DFT results

Formula	Case	Functional	Remark	Result
amorphous HfO₂ surface with an OH density of 6.7 nm⁻²	reaction O-H* + Hf(MeCp)2Me(OMe) → O-Hf(MeCp)2Me* + MeOH (Hf(MeCp)2Me(OMe) = methoxo(methyl)bis(methylcyclopentadienyl)hafnium) at a full inhibitor layer of acetylacetone (enol) (bound by Hacac + OH* → C5H7O2* + H2O; 3.3 per nm²), less one molecule per cell,, supercell area of 1.19 nm²	r2SCAN+rVV10	a spectator ligand has slipped on or left its metal; one patch of a glass that a learned potential made	Bader charge of the reacting H atom at the transition state 0.62 e; Bader charge of the reacting Hf atom at the transition state 2.32 e
NH₂/NH-terminated amorphous Si₃N₄ (4.3 NH₂/nm², 4.3 NH/nm²)	reaction N-H* + Mo(NtBu)2(NMe2)2 → N-Mo(NtBu)2(NMe2)* + HNMe2 (Mo(NtBu)2(NMe2)2 = bis(tert-butylimido)bis(dimethylamido)molybdenum) at a full inhibitor layer of acetic acid (bound by AcOH + NH2* → C2H3O2* + NH3; 4.3 per nm²), supercell area of 1.16 nm²	r2SCAN+rVV10	an unconfirmed saddle; one patch of a glass that a learned potential made; the slab has a lower form	Bader charge of the reacting H atom at the transition state 0.45 e; Bader charge of the reacting Mo atom at the transition state 2.23 e
hydroxylated (1̄11) surface of monoclinic ZrO₂, with 4.5 bridging OH groups per nm²	reaction O-H* + Hf(NO3)4 → O-Hf(NO3)3* + HNO3, supercell area of 1.33 nm²	r2SCAN+rVV10	the saddle may be that of another motion	Bader charge of the reacting H atom at the transition state 0.66 e; Bader charge of the reacting Hf atom at the transition state 2.65 e
clean molybdenum (110) surface	reaction nPrCOOH → C4H7O* + O* + H* (in which further bonds part too; nPrCOOH = butanoic acid), supercell area of 1.12 nm²	r2SCAN+rVV10	-	Bader charge of the reacting H atom at the transition state 0.14 e
low-cristobalite SiO₂(101) with 4.9 single silanol groups per square nanometre	reaction O-H* + Mn(EtCp)2 → O-Mn(EtCp)* + EtCpH (first ligand exchange), surface supercell of 1.63 nm²	r2SCAN+rVV10	-	Bader charge of the reacting H atom at the transition state 0.45 e; Bader charge of the reacting Mn atom at the transition state 1.33 e
model of the native oxide film on cobalt, wurtzite CoO(0001) with bridging OH at a surface density of 5.7 nm⁻²	reaction O-H* + Ru(EtCp)2 → O-Ru(EtCp)* + EtCpH (Ru(EtCp)2 = bis(ethylcyclopentadienyl)ruthenium) at a full inhibitor layer of acetylacetone (enol) (bound by Hacac + OH* → C5H7O2* + H2O; 2.8 per nm²), supercell area of 1.40 nm²	r2SCAN+rVV10	an unconfirmed saddle; other bonds change too	Bader charge of the reacting H atom at the transition state 0.44 e; Bader charge of the reacting Ru atom at the transition state 0.85 e; Bader charge of the reacting C atom at the transition state -0.21 e